Calculated properties

Cs4SiGeS6 (space group Cm); AM05; computed direct band gap 2.599 eV
Ti6Al2C (space group P-62m); GGA-PBEsol; ΔH_f -0.4 eV per atom
CaSc2O4 (calcium scandate) (space group Fd-3m); rigid-ion Morse (force field); compression modulus 150 GPa
BeCa3O4 (space group I-42m); MS-PBEl; V/N 14 Å³ per atom
CdAuSn (space group F-43m), lattice fixed to that of AgAuSn; GAM; density of electronic states g(E) within roughly 0.2 eV on either side of the Fermi level 0.361 states/eV per atom; mean magnitude of the group velocity on the Fermi surface 10.53 10⁵ m/s; directionally averaged bare plasma frequency 6.567 eV; direction-averaged ρλ 12.53 10⁻¹⁶ Ω m²
CoNi3Si8 (space group Pm-3m), -2.25% uniaxial strain along [110], other dimensions held; GGA-PBEsol; density of electronic states g(E) within roughly 0.4 eV on either side of the Fermi level 0.164 states/eV per atom; elastic strain energy 6.144 meV/atom; uniaxial stress (tension positive) -7.030 GPa
HgCd4STe4 (space group R3m), +1.6% isotropic strain within the (0001) plane; GGA-PBEsol; lowest optical-branch frequency at the BZ center (negative for an imaginary mode) 18.28 1/cm
ZrV5O3 (space group P31m); optB88-vdW (remark: doubtful: it includes the strain energy of another functional's geometry); ΔH_f -1.4 eV per atom
Cd3HgSTe3 (space group Pm); r²SCAN; V/N 33 Å³ per atom
K2SeO3 (space group P-3m1); GGA-PBEsol; hole eff. mass (directional harmonic avg.) 3.405 m_0; C11 43.63 GPa; C12 30.51 GPa; C13 16.76 GPa; C33 38.42 GPa; C44 1.68 GPa
Li4RaSb2 (space group R-3m), +1% isotropic strain within the (0001) plane; PET-MAD-S 1.6 (machine-learned potential); lowest optical-branch frequency at the BZ center (negative for an imaginary mode) 44.13 1/cm
B3Al2As4Sb (space group R3m); TM; hole eff. mass (directional harmonic avg.) 0.307 m_0
MgTiRhGa (space group F-43m); LDA; hole eff. mass (directional harmonic avg.) 0.910 m_0; Hill-averaged shear modulus G_H 56.38 GPa; aggregate Young's modulus Y (VRH) 150.9 GPa; C11 182.3 GPa; C12 141.8 GPa
Ag3SbO4 (space group P-43n), ε = +2% along [110], all other strain components zero; r²SCAN; density of electronic states g(E) within roughly 0.4 eV on either side of the Fermi level 0.343 states/eV per atom; elastic strain energy 1.378 meV/atom; uniaxial stress (tension positive) 1.554 GPa
TaMo3N4 (space group P-3m1); N12; ΔH_f -0.5 eV per atom
ZnO2 (space group Pa-3), +0.5% biaxial strain in the (110) plane; r²SCAN; ε(0) 10